First-principles data

We ran r²SCAN+rVV10 on TiNi$_5$Cu$_2$ intermetallic (space group I4/mmm) (under biaxial strain of -1.6% in the (001) plane) and found that its total energy per atom referenced to zero strain is 3.682 meV atom⁻¹ and its average in-plane normal stress (+ tensile, − compressive) is -3.362 GPa. When C$_5$FeO$_5$ (space group C2/c) (biaxially strained by +2.4% in the (100) plane, cell otherwise fixed) is calculated with rVV10, the total energy per atom referenced to zero strain is 1.236 meV atom⁻¹ and the average in-plane normal stress (+ tensile, − compressive) is 0.507 GPa. We ran r2SCAN meta-GGA on the barium hafnium oxide Ba$_5$Hf$_4$O$_{13}$ (space group I4/mmm) (under uniaxial strain of -1% in the [001] direction) and found that its total energy per atom referenced to zero strain is 1.282 meV atom⁻¹ and its uniaxial normal stress (compression negative) is -2.514 GPa. When MoAu5 (space group P2/m) (+0.8% biaxial strain in the (001) plane) is calculated with EAM (force field), the total energy per atom referenced to zero strain is 0.398 meV atom⁻¹ and the average in-plane normal stress (+ tensile, − compressive) is 0.450 GPa. When CH$_2$ClI (space group Pna2$_1$) (under biaxial strain of -1% in the (001) plane) is calculated with PET-OMat-S+D3(BJ) (machine-learned potential), the total energy per atom referenced to zero strain is 0.138 meV atom⁻¹ and the average in-plane normal stress (+ tensile, − compressive) is -0.112 GPa. When Cd$_4$Hg$_2$S$_3$Se$_3$ (space group P3m1) (under biaxial strain of +0.8% in the (0001) plane) is calculated with r2SCAN meta-GGA, the total energy per atom referenced to zero strain is 0.831 meV atom⁻¹ and the average in-plane normal stress (+ tensile, − compressive) is 0.711 GPa. We ran DFT (PBEsol) on BiSbO$_2$Se (space group Cmmm) (under biaxial strain of -2.25% in the (001) plane) and found that its total energy per atom referenced to zero strain is 11.10 meV atom⁻¹ and its average in-plane normal stress (+ tensile, − compressive) is -4.675 GPa. We ran DFT (PBEsol) on Ba3Mg3In2Ga (space group P-62m) (+3% biaxial strain in the (11-20) plane) (remark: doubtful) and found that its total energy per atom referenced to zero strain is 7.899 meV atom⁻¹. When Na2AgTlF6 (space group R3) (-1% biaxial strain in the (11-20) plane) is calculated with r2SCAN meta-GGA, the total energy per atom referenced to zero strain is 0.705 meV atom⁻¹ and the average in-plane normal stress (+ tensile, − compressive) is -0.496 GPa. We ran GAM on the scandium indium aluminum nitride ScIn$_3$AlN$_5$ (space group Imm2) (under biaxial strain of +3% in the (001) plane) and found that its total energy per atom referenced to zero strain is 11.17 meV atom⁻¹ and its average in-plane normal stress (+ tensile, − compressive) is 3.971 GPa. We ran DFT (PBEsol) on the lanthanum nickel oxide La$_4$NiO$_8$ (space group Cmmm) (strained +4.5% in shear between [010] and [001]) and found that its total energy per atom referenced to zero strain is 1.769 meV atom⁻¹ and its shear stress component is 3.183 GPa. We ran SevenNet-0 (machine-learned potential) on In3S4 (space group Fd-3m) (+2% biaxial strain in the (001) plane) and found that its total energy per atom referenced to zero strain is 0.647 meV atom⁻¹ and its average in-plane normal stress (+ tensile, − compressive) is 0.190 GPa. When RhAuCu$_4$ intermetallic (space group Pmmm) (under biaxial strain of +3% in the (001) plane) is calculated with PET-OMAD-S (machine-learned potential), the total energy per atom referenced to zero strain is 12.68 meV atom⁻¹ and the average in-plane normal stress (+ tensile, − compressive) is 5.267 GPa. We ran r2SCAN meta-GGA on the strontium calcium oxide Sr$_5$CaO$_6$ (space group C2/m) (under biaxial strain of -2% in the (010) plane) and found that its total energy per atom referenced to zero strain is 8.965 meV atom⁻¹ and its average in-plane normal stress (+ tensile, − compressive) is -4.214 GPa. We ran GFN1-xTB (tight binding) on Sn$_9$Si$_2$C (space group P3m1) (-2.4% strain along [1$\bar{1}$00], no Poisson relaxation) and found that its total energy per atom referenced to zero strain is 2.640 meV atom⁻¹ and its uniaxial normal stress (compression negative) is -1.162 GPa. When the silver chloride Ag$_3$Cl$_5$ (space group C2/m) (+3% strain along [010], no Poisson relaxation) is calculated with PET-OMat-S (machine-learned potential) (remark: doubtful: it relaxed to a cell whose proportions differ from the given one's by over 8%), the total energy per atom referenced to zero strain is 0.535 meV atom⁻¹ and the uniaxial normal stress (compression negative) is 0.211 GPa. When the calcium iridium arsenide Ca$_2$Ir$_3$As$_4$ (space group P4mm) (+1.5% strain along [001], no Poisson relaxation) is calculated with r2SCAN meta-GGA, the total energy per atom referenced to zero strain is 1.823 meV atom⁻¹ and the uniaxial normal stress (compression negative) is 2.059 GPa. When VAu$_2$ intermetallic (space group Cmcm) (biaxially strained by -1.5% in the (001) plane, cell otherwise fixed) is calculated with PET-OMat-S (machine-learned potential) (remark: doubtful), the total energy per atom referenced to zero strain is 8.082 meV atom⁻¹ and the average in-plane normal stress (+ tensile, − compressive) is -5.481 GPa. When ZnCu$_2$GeTe$_4$ (space group Ama2) (under uniaxial strain of +0.75% in the [010] direction) is calculated with r2SCAN meta-GGA, the total energy per atom referenced to zero strain is 0.312 meV atom⁻¹ and the uniaxial normal stress (compression negative) is 0.501 GPa. We ran r²SCAN+D3(BJ) on C$_6$N$_4$ (space group P2$_1$/c) (under biaxial strain of -0.8% in the (010) plane) and found that its total energy per atom referenced to zero strain is 0.240 meV atom⁻¹ and its average in-plane normal stress (+ tensile, − compressive) is -0.156 GPa. We ran r²SCAN+D3(BJ)-ATM on the molybdenum germanide MoGe$_2$ (space group P6$_2$22) (under biaxial strain of +0.75% in the (0001) plane) and found that its total energy per atom referenced to zero strain is 1.687 meV atom⁻¹ and its average in-plane normal stress (+ tensile, − compressive) is 2.366 GPa. When the titanium molybdenum sulfide TiMoS$_4$ (space group P$\bar{6}$m2) (under biaxial strain of -1% in the (0001) plane) is calculated with GFN1-xTB (tight binding) (remark: doubtful: it relaxed to a cell whose proportions differ from the given one's by over 8%), the total energy per atom referenced to zero strain is 1.805 meV atom⁻¹ and the average in-plane normal stress (+ tensile, − compressive) is -1.890 GPa. We ran PET-MAD-S 1.6+D3(BJ) (machine-learned potential) on the barium niobium oxide BaNb$_2$O$_6$ (space group Pmma) (under biaxial strain of +1.6% in the (010) plane) and found that its total energy per atom referenced to zero strain is 6.750 meV atom⁻¹ and its average in-plane normal stress (+ tensile, − compressive) is 4.709 GPa. When hexagonal RuZrP (under biaxial strain of -1% in the (11$\bar{2}$0) plane) is calculated with DFT (PBEsol), the total energy per atom referenced to zero strain is 3.648 meV atom⁻¹ and the average in-plane normal stress (+ tensile, − compressive) is -4.003 GPa. When the lead silicide Pb$_3$Si$_{13}$ (space group R3m) (under uniaxial strain of -1.5% in the [0001] direction) is calculated with PET-OMAD-S (machine-learned potential), the total energy per atom referenced to zero strain is 1.657 meV atom⁻¹ and the uniaxial normal stress (compression negative) is -1.563 GPa. We ran DFT (PBEsol) on Ga$_2$CdZnCu$_2$S$_6$ (space group P1) (under biaxial strain of +2.4% in the (001) plane) (remark: doubtful: two programs disagree under PBEsol) and found that its total energy per atom referenced to zero strain is 10.48 meV atom⁻¹. We ran DFT-LDA on TiSiC2 (space group P63mc) (+2.4% shear strain between [0001] and [11-20]) and found that its total energy per atom referenced to zero strain is 1.173 meV atom⁻¹ and its shear stress component is 1.347 GPa. We ran r2SCAN meta-GGA on the scandium indium nitride ScInN$_2$ (space group P3m1) (-3.6% strain along [0001], no Poisson relaxation) (remark: doubtful) and found that its total energy per atom referenced to zero strain is 6.662 meV atom⁻¹. When CoAgCu$_3$ intermetallic (space group R3m) (under biaxial strain of -2% in the (0001) plane) is calculated with MACE-MPA-0 (machine-learned potential), the total energy per atom referenced to zero strain is 9.619 meV atom⁻¹ and the average in-plane normal stress (+ tensile, − compressive) is -6.173 GPa. We ran PET-OMAD-S (machine-learned potential) on SiO$_2$ (space group Ia$\bar{3}$d) (under biaxial strain of -1.5% in the (111) plane) and found that its total energy per atom referenced to zero strain is 2.363 meV atom⁻¹ and its average in-plane normal stress (+ tensile, − compressive) is -1.257 GPa. When GaIn$_3$PAs$_3$ (space group Cm) (biaxially strained by +2% in the (001) plane, cell otherwise fixed) is calculated with DFT (PBEsol), the total energy per atom referenced to zero strain is 8.115 meV atom⁻¹ and the average in-plane normal stress (+ tensile, − compressive) is 2.584 GPa. When SnGe2Si2 (space group Imm2) (+1.5% uniaxial strain along [100]) is calculated with r2SCAN meta-GGA, the total energy per atom referenced to zero strain is 2.081 meV atom⁻¹ and the uniaxial normal stress (compression negative) is 1.870 GPa.